The (110) surface of CoNi2Cu in P4/mmm (3.5 Å film) was studied in PBEsol, where its surface energy equals 2.5 J/m². Within r2SCAN, the (101) surface of Zr4CoPd in P4/mcc (8.3 Å film) is found to have a surface energy of 1.8 J/m². Within r2SCAN, the (001) AuAg2Sn4 surface in C2/m (t_film = 5.5 Å) is found to have a calculated band gap of 0.0 eV. Within HSE06, Bi_Pb (site 3 of 3) in Pb5CdS6 in C2/m (1 in every 15 substituted) is found to have a calculated widest gap near the Fermi level of 1.218 eV and a calculated gap between filled and empty levels of 0.000 eV. Ge substituting for Sn (site 1 of 3) in Sn3Si11C2 in P3m1 (1 in 9) was studied in r2SCAN, where its substitution energy equals -0.9 eV. The (11-20) surface of CeTi2O6 in P-31m (7.6 Å film) was studied in r2SCAN+rVV10, where its surface energy equals 1.4 J/m². Within rev-vdW-DF2, the (100) CaAg2SiSe4 surface in I222 (t_film = 14.1 Å) is found to have an electron affinity of 4.9 eV. The (10-11) surface of Ta2W3Mo2 in R-3m (11.4 Å film) was studied in BLYP, where its calculated band gap equals 0.0 eV.